Calculated properties

Within rev-vdW-DF2, Al(CH3)Cp adsorbed on Al/Ru-terminated RuAl(110) (remark: an adsorbate's ring lies on the surface, and has nearly left its metal; some starts fell apart, so it may be short-lived) is found to have a shortest bond from adsorbate Al to surface Ru of 2.53 Å, a shortest bond from adsorbate Al to surface Al of 2.61 Å, a shortest bond from adsorbate C to surface Ru of 2.23 Å, a shortest bond from adsorbate C to surface Al of 2.27 Å, a longest Al-C bond length within the adsorbate of 2.22 Å and a longest C-C bond length within the adsorbate of 1.52 Å.